First-principles data

## La8GaSn2 in C2/m
r2SCAN results
intraband plasma frequency: 2.00 eV
rms band velocity at the Fermi level: 2.19 ×10⁵ m/s
electrical resistivity times electron MFP: 29.3 ×10⁻¹⁶ Ω m²
plasma frequency along the direction where it is lowest: 1.79 eV
ω_p,max: 2.29 eV
resistivity scaling figure of merit ρλ for the best axis: 22.5 ×10⁻¹⁶ Ω m²